amorphous Ge29As12Te59
functional: r2SCAN+rVV10
remark: a learned potential made the glass; this method failed its lab check; its conductivities tend to be low
Allen-Feldman thermal conductivity (600 K): 0.135 W/(m K)

amorphous Al26.9Si6.4Ba4.8Sr2O59.9
functional: r2SCAN+rVV10
remark: a learned potential made the glass; this method failed its lab check; its conductivities tend to be low
Allen-Feldman thermal conductivity (600 K): 1.14 W/(m K)

a-La–Hf–O–N (23.8 at.% La, 14.6 at.% Hf, 55.5 at.% O and 6.2 at.% N)
functional: r2SCAN+rVV10
remark: a learned potential made the glass; this method failed its lab check; its conductivities tend to be low
Allen-Feldman thermal conductivity (600 K): 0.837 W/(m K)

amorphous Hf17.7Zr11.3Ti4.3O66.7
functional: r2SCAN+rVV10
remark: a learned potential made the glass; this method failed its lab check; its conductivities tend to be low
Allen-Feldman thermal conductivity (100 K): 0.421 W/(m K)
Allen-Feldman thermal conductivity (150 K): 0.598 W/(m K)
Allen-Feldman thermal conductivity (200 K): 0.731 W/(m K)
Allen-Feldman thermal conductivity (250 K): 0.828 W/(m K)
Allen-Feldman thermal conductivity (400 K): 0.985 W/(m K)
Allen-Feldman thermal conductivity (500 K): 1.03 W/(m K)